Computed values

Formula; Space group; Functional; Result
Rb2PdCr2Se4; Fmmm, orthorhombic; r2SCAN+rVV10; "calculated density 4.81 g/cm^3; ΔE vs. competing phases 76 meV per atom; cohesive energy per atom 3.62 eV/atom"
Ca2Au2O3; Cmme; r2SCAN; "calculated density 7.59 g/cm^3; ΔE vs. competing phases 102 meV per atom; cohesive energy per atom 4.63 eV/atom"
Hf6Nb2Mn11; R-3m, rhombohedral; r2SCAN; "calculated density 10.00 g/cm^3; ΔE vs. competing phases 33 meV per atom; cohesive energy per atom 4.69 eV/atom; density of states at the Fermi energy 0.67 per eV per atom"
Zr2IrSn; P-1, triclinic; r2SCAN; "calculated density 9.73 g/cm^3; ΔE vs. competing phases 21 meV per atom; cohesive energy per atom 6.23 eV/atom; density of states at the Fermi energy 0.48 per eV per atom"
BeH(BH4); C2221, orthorhombic; r2SCAN; "calculated density 0.58 g/cm^3; ΔE vs. competing phases 48 meV per atom; cohesive energy per atom 3.17 eV/atom"
Ti2Nb8Te3Se13; P3m1, trigonal; r2SCAN; "calculated density 6.65 g/cm^3; ΔE vs. competing phases 12 meV per atom; cohesive energy per atom 4.90 eV/atom; density of states at the Fermi energy 0.28 per eV per atom"
AgBiRuO4; P4/nmm, tetragonal; r2SCAN+rVV10; "calculated density 9.07 g/cm^3; ΔE vs. competing phases 218 meV per atom; cohesive energy per atom 4.27 eV/atom; density of states at the Fermi energy 0.39 per eV per atom"
Al3SbO6; P-31m; r2SCAN+rVV10; "calculated density 4.43 g/cm^3; ΔE vs. competing phases 259 meV per atom; cohesive energy per atom 5.75 eV/atom"